| compound | symmetry | theory | remark | energy relative to the composition-weighted average of TaB2 and WB2 in their P6/mmm forms [meV atom⁻¹] |
|---|---|---|---|---|
| rhombohedral Ta2WB6 | R-3m | r²SCAN | doubtful: the cell and its end members may not have kept one structure | 4.161 |
| rhombohedral TaW2B6 | R-3m | r²SCAN | doubtful: the cell and its end members may not have kept one structure | -17.79 |